DFT results

cubic LiLuNiGe [F-43m] by PET-OMat-S (machine-learned potential) -> lowest zone-center optical phonon frequency (negative if imaginary) 155.1 1/cm
tetragonal Sc2HfIr3 [P4/mmm], (110)-oriented surface, 6.6 Å thick film by r2SCAN -> specific surface energy 2.01 J m⁻²
rhombohedral ordered AlP0.2As0.2Sb0.6 [R3m], Zn-on-Al substitution (Zn(Al)) (next to 3 P and 1 Sb), 1 of 20 replaced by PBEsol -> substitution energy E_sub 0.52 eV
monoclinic Sr3YPt8 [Cm], neutral Pt vacancy defect (Vac(Pt)) (site 4 of 4), pure-element reservoirs, 36-atom supercell by HSE06 (remark: doubtful: it includes the strain energy of another functional's geometry) -> ΔEf 2.22 eV
chalcopyrite CuBS2, Se-on-B substitution (Se(B)), 1 of 10 replaced by PBEsol -> M_tot per cell 0.999 μ_B, highest spin magnetic moment among all atomic sites 0.185 μ_B
rhombohedral Ni3Ge2 [R-3m], (0001)-oriented surface, 18.3 Å thick film by vdW-DF-cx -> WF 4.81 eV
orthorhombic titanium(III) oxide chloride [Pmmn] by r2SCAN+D3(BJ) -> DOS within ~0.2 eV of EF 0.513 states/eV per atom
orthorhombic Sc2InN3 [Pmmn], (100)-oriented surface, 9.6 Å thick film by PBEsol -> valence band maximum below the vacuum level 4.02 eV
tetragonal CrNi4 [I4/m], (101)-oriented surface, 8.7 Å thick film by r2SCAN+rVV10 (remark: doubtful: it includes the strain energy of another functional's geometry) -> specific surface energy 3.41 J m⁻²
rhombohedral Mn3Ga4 [R-3m], (10-11)-oriented surface, 10.6 Å thick film by r2SCAN+rVV10 -> net magnetization 1.46 μB/atom
tetragonal TiRu2Pt2Al3 [P4mm], (110)-oriented surface, 4.4 Å thick film by r2SCAN -> WF 4.70 eV
trigonal In3PSb2 [P-3m1], (11-20)-oriented surface, 8.0 Å thick film by HISS (remark: doubtful: it includes the strain energy of another functional's geometry) -> specific surface energy 0.48 J m⁻²
tetragonal V2MoMn [P4/mmm], neutral vanadium antisite on the Mn site, pure-element reservoirs, 32-atom supercell by HSE06 (remark: doubtful: it includes the strain energy of another functional's geometry) -> ΔEf -1.39 eV
trigonal KGeVCl6 [P312] by LDA -> highest spin magnetic moment among all atomic sites 1.829 μ_B
orthorhombic AlInCu [Ima2] by MACE-MPA-0 (machine-learned potential) -> bulk modulus B 74 GPa
Al4PAs3 [P3m1], (11-20) surface, 6.0 Å film by HISS -> valence band maximum below the vacuum level 6.26 eV
rhombohedral RhPtCu2 [R3m], (11-20)-oriented surface, 6.6 Å thick film by r2SCAN+SOC (remark: doubtful) -> DOS within ~0.2 eV of EF 1.130 states/eV per atom
triclinic ordered BaSn0.25Ge0.75O3 [P1] by HSE06 -> heat of formation -2.34 eV per atom
CaPbCu2As2F2 [Imma] by r2SCAN -> heat of formation -1.43 eV per atom
K2LiScCl6 [I4/m], Cs substituting for K, 1 in 10 by SCAN+rVV10 (remark: doubtful: it includes the strain energy of another functional's geometry) -> substitution energy E_sub -0.18 eV
MnSe2O5 [C2/c] by r2SCAN+rVV10 -> net magnetization 0.62 μB/atom
tetragonal ordered Hf0.5Zr0.5NbSi [I4mm], (100)-oriented surface, 3.8 Å thick film by rev-vdW-DF2 (remark: doubtful: it includes the strain energy of another functional's geometry) -> specific surface energy 2.52 J m⁻²
trigonal HfSnPtS6 [P312], atomically thin sheet, N = 2 layers by r2SCAN+rVV10 -> calculated energy gap 1.86 eV
cubic CaLaInSn [F-43m], neutral interstitial Sn (Sn(i)), pure-element reservoirs, 32-atom supercell by AM05 (remark: doubtful: it includes the strain energy of another functional's geometry) -> ΔEf 0.75 eV